Simulation summary

1. C10H10HgI2N4 (space group P-1): r2SCAN+rVV10 shifted to the HSE06 gap static index of refraction (electronic only) 2.05, ε_∞ 4.19, n(589 nm) 2.32, birefringence in the long-wavelength limit 0.585, birefringence at 589 nm 1.046, direct absorption onset at α = 1 μm⁻¹ 2.44 eV
2. PuRb6O6 (space group R-3): r2SCAN shifted to the HSE06 gap static index of refraction (electronic only) 1.78, ε_∞ 3.17, n(589 nm) 1.83, birefringence in the long-wavelength limit 0.017, birefringence at 589 nm 0.026, direct absorption onset at α = 1 μm⁻¹ 2.72 eV